PBE0 gives a neutral In vacancy in In4Sb3As [P-43m] (32-atom cell) (remark: doubtful) a net μ$_{spin}$ per cell of 1 Bohr magnetons.

PBE+rVV10L gives the (0001) surface of NbGe2 [P6222] (4.5 Å film) a density of states within about 0.2 eV of the Fermi energy of 0.756 states/eV per atom.

r2SCAN meta-GGA predicts that In$_{3}$AsSb$_{2}$ (100) [I$\bar{4}$m2, tetragonal] (4.5 Å slab) has a calculated minimum direct energy gap of 1.124 eV.

vdW-DF-C09 predicts that Ti substituting for V in VAl3O6 [R3] (1 in 4) has a net μ$_{spin}$ per cell of 7 Bohr magnetons and a highest spin moment of any atom of 1.981 Bohr magnetons.

r²SCAN+SOC gives the (11-20) surface of Li4MgHg2Ge [R3m] (4.6 Å film) (remark: doubtful: it includes the strain energy of another functional's geometry) a specific surface energy of 0.6 J/m2.

HSE06@PBE predicts that K-site Cs (10-fold site) in K3ZnH5 [I4/mcm] (1 in every 12 substituted) has a calculated widest gap in the density of states around E$_{F}$ of 4.489 eV and a calculated energy gap between occupied and unoccupied states of 4.489 eV.

r2SCAN meta-GGA gives MoHfN$_{2}$ [P3m1, trigonal] an a of 2.980 angstrom and a length of lattice vector c of 5.605 angstrom.

DFT (PBEsol) gives NbTaN$_{2}$ (010) [Pmm2, orthorhombic] (4.4 Å slab) a density of states within about 0.2 eV of the Fermi energy of 0.963 states/eV per atom.

DFT (PBEsol) predicts that Hg substituting for In (site 3 of 4) in In7AlN8 [P-42m] (7.14% Hg) (remark: doubtful) has a net μ$_{spin}$ per cell of 0.259 Bohr magnetons and a highest spin moment of any atom of 0.046 Bohr magnetons.

DFT-LDA predicts that Cs$_{2}$SiCl$_{3}$F$_{3}$ [Fmm2, orthorhombic] has a calculated energy band gap of 4.5 eV.

HSE06 hybrid DFT predicts that a neutral bismuth-site vacancy (VBi) (site 2 of 3) in Bi$_{3}$SbSTe$_{5}$ [P1, triclinic] (30-atom simulation cell) (remark: doubtful: the step to a band edge, which was taken from another method's bands, may not hold here) has a calculated energy gap between occupied and unoccupied states of 0.000 eV.

EAM (force field) gives MoW$_{2}$ (001) [I4/mmm, tetragonal] (9.4 Å slab) a specific surface energy of 3.2 J/m2.